aluminum antimonide AlSb, Be_Al defect by r²SCAN+rVV10 with HSE06 band edges + a hydrogenic model with r²SCAN's band mass (remark: spin-orbit coupling matters here, and is left out; this method missed its lab check) → trap level E_t − E_v (-1/0) 0.06 eV, trap depth E_c − E_t (-1/0) 1.70 eV
extra Ga atom in organosilicate glass (SiCOH) with one methyl group to each Si, lowest-energy site per supercell, averaged over supercells by HSE06 on r²SCAN geometries (remark: not checked against measurements; the glass is a bond-switching model; inside a band) → trap level E_t − E_v (+1/+2) -0.01 eV
amorphous SiO₂ with a surface OH density of 4.1 nm⁻², band of the antisymmetric Si-O stretch of O bonded to two Si (one mode per cell) at the reacting site after the step O-H* + SiPh(OMe)3 → O-SiPh(OMe)2* + MeOH, 1.5 nm² surface cell by DFT (PBEsol) (remark: such values missed their lab check in r2SCAN+rVV10; one small patch, and a learned potential made the glass; the product may have lower forms) → harmonic frequency 1004 cm^-1
CH₃OH* → CH₃O* + H* on the Al-terminated θ-CuAl₂(001) surface by r²SCAN+rVV10//rev-vdW-DF2 (remark: the same calculation in rev-vdW-DF2 missed its lab check) → E_a from the adsorbed reactant 0.34 eV, transition-state energy relative to the gas-phase reactant -0.56 eV
gaseous BH3(thf), name: trihydrido(tetrahydrofuran)boron by ωB97X-D3(BJ) → Hirshfeld atomic charge of B -0.06 e, partial charge (Hirshfeld) per terminal H on the central B -0.10 e, Hirshfeld charge on the tetrahydrofuran ligand 0.38 e
clean InP(110), reaction H2O(g) → OH* + H* (dissociative adsorption; OH goes to the In atom and H to the P atom) at two top atoms that surface each other across a trough (bare In and bare P), 1.47 nm² cell by r²SCAN+rVV10 (remark: not checked against measurements) → E(pre-reaction complex) − E(surface) − E(gas-phase reactant) -0.99 eV, ΔE_rxn (separated reactants → product) -0.26 eV
CaF2-type NiSi₂, Ti_Ni defect by DFT (PBEsol) (remark: not checked against measurements) → formation energy change ΔE_form for a -1.5% hydrostatic change in cell volume 162 meV, formation energy change ΔE_form for a +1.5% hydrostatic change in cell volume -158 meV, change in defect formation energy at -2% biaxial strain in the (001) plane 193 meV, change in defect formation energy at +2% biaxial strain in the (001) plane -67 meV, ΔE^f (σ ∥ [100], ε = -1%) 26 meV, ΔE^f (σ ∥ [100], ε = +1%) -10 meV
elementary step Al(CH₃)I₂* → AlI₂* + CH₃* on Al₃Sc(111) with mixed Al/Sc termination by r²SCAN+rVV10//rev-vdW-DF2 (remark: the same calculation in rev-vdW-DF2 missed its lab check) → E_a from the adsorbed reactant 0.97 eV, transition-state energy relative to the gas-phase reactant -1.29 eV
cleavage of the Ge–O bond in Ge(OH)₃-OH by aqueous H₃PO₄, associative pathway, 3 additional explicit waters, etchant concentration 1 mol/L by LC-ωPBE-D3(BJ)/SMD//B3LYP-D4 (remark: this method missed its lab check) → ΔG‡(25 °C, largest rise from reactants or any earlier minimum) 39.6 kJ/mol, log₁₀(k_TST/s⁻¹) per bond (25 °C, [etchant] = 1 M) 5.8
gallium arsenide GaAs, Ni_Ga defect, using elemental reference phases for the atomic chemical potentials by rev-vdW-DF2 with HSE06 band edges (remark: not checked against measurements) → formation energy ΔE_f with the Fermi level at the center of the bandgap 1.44 eV, stable charge state q at midgap E_F -1 e
cubic gallium phosphide GaP (F-43m), Sc_Ga at the (110) APB, after a lateral shift from the ideal structure, charge state 0 by PBEsol on rescaled r²SCAN geometries (VASP) (remark: not checked against measurements; the reference site may not be converged) → E_seg at the site nearest the fault plane, negative for binding 0.719 eV, minimum segregation energy among sites near the fault, negative if attractive -0.166 eV
Zr on the Ti site at the 180° ferroelectric domain wall on the (100) plane in tetragonal PbTiO₃, strained to match SrTiO₃ in a and b, defect carrying charge 0 at (0.5, 0.5, 0.5) in units of the non-polar parent's lattice vectors, sheet density of one defect per 65 Å² of wall by r²SCAN+rVV10 (remark: not checked against measurements) → binding energy of the defect to the domain wall, positive for attraction 0.075 eV, unsigned energy difference of the defect between the two domains 0.001 eV